{"compound": "CdHg2STe2", "space_group": "Cmc21", "system": "(010) surface, 7.7 Å film", "method": "LDA", "E_vac − E_CBM [eV]": 4.46}
{"compound": "YFeF6", "space_group": "Fm-3m", "system": "(110) face, 8.7 Å thick layer", "method": "HSE06", "E_vac − E_CBM [eV]": 6.80}